Computed values

We ran RPBE on a freestanding sheet of FePTe3 (remark: doubtful: the gap is so narrow that the bands may be crossed or inverted) and found that its theoretical band gap is 0.11 eV.
We ran MACE-MPA-0 (machine-learned potential) on N substituting for B (site 1 of 2) in YSc3B8 in P6/mmm (1 in 16) and found that its substitutional energy is 1.28 eV.